Relaxed structures from a DFT study of these cases:
- (cyclopentadienyl)tris(dimethylamido)hafnium adsorbed on a full inhibitor layer of isopropanol (bound by iPrOH → C3H7O* + ½ H2; 3.4 per nm²) on bare Cu(111)
- the reaction HfCp(NMe2)3 → C11H22HfN3* + H* (by C-H scission; HfCp(NMe2)3 = (cyclopentadienyl)tris(dimethylamido)hafnium) at a full inhibitor layer of isopropanol (bound by iPrOH → C3H7O* + ½ H2; 3.4 per nm²) on bare Cu(111)
- the reaction [C3H7O]* + HfCp(NMe2)3 → NMe2* + [C3H7O]Hf(C5H5)(NMe2)2 (HfCp(NMe2)3 = (cyclopentadienyl)tris(dimethylamido)hafnium) at a full inhibitor layer of isopropanol (bound by iPrOH → C3H7O* + ½ H2; 3.4 per nm²) on bare Cu(111)
- the reaction HfCp(NMe2)3 → Hf(C5H5)(NMe2)2* + NMe2* (HfCp(NMe2)3 = (cyclopentadienyl)tris(dimethylamido)hafnium) at a full inhibitor layer of isopropanol (bound by iPrOH → C3H7O* + ½ H2; 3.4 per nm²) on bare Cu(111)
- (cyclopentadienyl)tris(dimethylamido)hafnium adsorbed on a full inhibitor layer of isopropanol (bound by iPrOH → C3H7O* + ½ H2; 3.4 per nm²), less one molecule per cell, on bare Cu(111)
- the reaction [C3H7O]* + HfCp(NMe2)3 → NMe2* + [C3H7O]Hf(C5H5)(NMe2)2 (HfCp(NMe2)3 = (cyclopentadienyl)tris(dimethylamido)hafnium) at a full inhibitor layer of isopropanol (bound by iPrOH → C3H7O* + ½ H2; 3.4 per nm²), less one molecule per cell, on bare Cu(111)
- the reaction HfCp(NMe2)3 → Hf(C5H5)(NMe2)2* + NMe2* (HfCp(NMe2)3 = (cyclopentadienyl)tris(dimethylamido)hafnium) at a full inhibitor layer of isopropanol (bound by iPrOH → C3H7O* + ½ H2; 3.4 per nm²), less one molecule per cell, on bare Cu(111)

They can include metastable forms and reference structures, such as a clean host or a free molecule. Learned potentials proposed many of the starting structures, and made any amorphous part.

A slab (C11Cu108H27NO3), relaxed in r2SCAN+rVV10 with the first 54 atoms held:
150
Lattice="13.0813 0 0 -6.5407 11.3288 0 0 0 27.5" pbc="T T F"
Cu 2.907 0 6
Cu 7.267 0 6
Cu 11.628 0 6
Cu 0.727 1.259 6
Cu 5.087 1.259 6
Cu 9.448 1.259 6
Cu -1.454 2.518 6
Cu 2.907 2.518 6
Cu 7.267 2.518 6
Cu 0.727 3.776 6
Cu 5.087 3.776 6
Cu 9.448 3.776 6
Cu -1.454 5.035 6
Cu 2.907 5.035 6
Cu 7.267 5.035 6
Cu -3.634 6.294 6
Cu 0.727 6.294 6
Cu 5.087 6.294 6
Cu -1.454 7.553 6
Cu 2.907 7.553 6
Cu 7.267 7.553 6
Cu -3.634 8.811 6
Cu 0.727 8.811 6
Cu 5.087 8.811 6
Cu -5.814 10.07 6
Cu -1.453 10.07 6
Cu 2.907 10.07 6
Cu 1.454 0 8.055
Cu 5.814 0 8.055
Cu 10.174 0 8.055
Cu -0.727 1.259 8.055
Cu 3.634 1.259 8.055
Cu 7.994 1.259 8.055
Cu 1.454 2.518 8.055
Cu 5.814 2.518 8.055
Cu 10.174 2.518 8.055
Cu -0.727 3.776 8.055
Cu 3.634 3.776 8.055
Cu 7.994 3.776 8.055
Cu -2.907 5.035 8.055
Cu 1.454 5.035 8.055
Cu 5.814 5.035 8.055
Cu -0.727 6.294 8.055
Cu 3.634 6.294 8.055
Cu 7.994 6.294 8.055
Cu -2.907 7.553 8.055
Cu 1.454 7.553 8.055
Cu 5.814 7.553 8.055
Cu -5.087 8.811 8.055
Cu -0.727 8.811 8.055
Cu 3.634 8.811 8.055
Cu -2.907 10.07 8.055
Cu 1.454 10.07 8.055
Cu 5.814 10.07 8.055
Cu 6.532 1.247 10.116
Cu 10.902 1.231 10.109
Cu 2.179 1.256 10.102
Cu -0.008 2.515 10.108
Cu 4.341 2.479 10.129
Cu 8.702 2.507 10.104
Cu 6.539 3.749 10.095
Cu 2.169 3.756 10.121
Cu 10.884 3.767 10.078
Cu -0.01 5.002 10.106
Cu 4.334 5.015 10.085
Cu 8.718 5.018 10.085
Cu -2.177 6.302 10.13
Cu 2.171 6.265 10.089
Cu 6.53 6.269 10.07
Cu -0.028 7.541 10.093
Cu 8.714 7.525 10.075
Cu 4.367 7.551 10.105
Cu -2.175 8.802 10.127
Cu 2.178 8.793 10.061
Cu 6.529 8.8 10.111
Cu -4.385 10.059 10.094
Cu -0.023 10.072 10.143
Cu 4.369 10.057 10.107
Cu -2.162 11.289 10.15
Cu 2.155 11.319 10.106
Cu 6.526 11.307 10.106
Cu 0.708 1.251 12.093
Cu 9.457 1.261 12.111
Cu 11.596 2.524 12.13
Cu 5.094 3.782 12.079
Cu 9.443 3.775 12.139
Cu -1.487 5.017 12.134
Cu 7.261 5.021 12.133
Cu 0.696 6.287 12.081
Cu 5.093 6.257 12.115
Cu 9.419 6.254 12.125
Cu 2.895 7.524 12.103
Cu 7.258 7.48 12.096
Cu -3.711 8.769 12.056
Cu 0.785 8.775 12.064
Cu 2.887 10.049 12.088
Cu -3.657 11.303 12.111
Cu 11.58 0.05 12.198
Cu 5.026 1.214 12.19
Cu 2.901 2.457 12.216
Cu 7.296 2.559 12.172
Cu 0.648 3.762 12.2
Cu 2.926 5.074 12.156
Cu 5.035 8.706 12.166
Cu -5.772 10.061 12.177
Cu 0.752 11.274 12.2
Cu -1.489 7.505 12.268
Cu -1.483 9.992 12.32
O 6.532 1.3 13.517
O 2.172 3.856 13.521
O 5.779 9.989 13.472
N -1.472 8.709 13.885
H 0.638 8.665 14.199
H -3.581 8.768 14.194
C -0.304 8.534 14.75
C -2.646 8.628 14.755
C 6.542 1.488 14.937
C 2.135 4.098 14.933
H 3.925 5.302 14.924
H 3.914 8.782 14.943
C 5.766 9.888 14.902
H 8.691 1.395 15.03
H 4.403 1.276 15.068
H 6.516 2.572 15.118
H 1.49 4.976 15.086
H 3.727 10.542 15.053
H -5.668 11.26 15.08
H 12.354 0.681 15.202
H 0.526 2.704 15.213
H 4.205 3.579 15.208
H -0.286 7.53 15.198
H 6.366 9.005 15.162
H -2.707 7.652 15.256
H -1.239 11.108 15.305
H 1.336 11.172 15.295
H 2.139 2.012 15.447
C 3.533 4.414 15.426
C 4.339 9.693 15.373
C 5.3 0.848 15.523
C 7.827 0.916 15.5
H -2.617 9.407 15.532
C 6.404 11.132 15.48
C 1.521 2.897 15.618
H -0.303 9.265 15.572
H 3.535 4.589 16.505
H 4.293 9.622 16.463
H 5.251 0.993 16.605
H 7.888 1.07 16.58
H 6.462 11.079 16.57
H 1.436 3.06 16.695

A molecule (C12H24HfN2O), relaxed in r2SCAN+rVV10:
40
C12H24HfN2O
C -1.688 1.887 -2.723
C -1.163 0.463 -2.629
C -2.281 -0.562 -2.751
O -0.49 0.299 -1.41
H -0.868 2.6 -2.627
H -2.188 2.058 -3.678
H -2.4 2.073 -1.916
H -0.442 0.297 -3.443
H -1.884 -1.575 -2.673
H -3.01 -0.414 -1.949
H -2.797 -0.466 -3.708
Hf 0.307 -0.324 0.229
C -0.808 -2.554 0.284
C 0.262 -2.714 -0.631
C 1.469 -2.592 0.086
C 1.15 -2.369 1.45
C -0.257 -2.357 1.574
H -1.861 -2.579 0.04
H 0.169 -2.866 -1.695
H 2.461 -2.645 -0.335
H 1.856 -2.225 2.254
H -0.814 -2.198 2.484
C 3.508 0.059 0.703
N 2.17 0.484 0.376
C 2.156 1.891 0.003
H 3.526 -0.988 1.004
H 4.193 0.179 -0.15
H 3.924 0.653 1.531
H 2.792 2.086 -0.873
H 1.143 2.225 -0.241
H 2.518 2.526 0.826
C -0.16 1.259 2.882
N -0.693 0.78 1.628
C -2.137 0.841 1.605
H -0.472 2.296 3.079
H -0.504 0.656 3.739
H 0.931 1.232 2.868
H -2.595 0.235 2.405
H -2.525 0.477 0.648
H -2.5 1.872 1.733
